Calculations on PtSnS₄ in P3m1 with DFT (LDA) yield a me* of 0.53 m₀.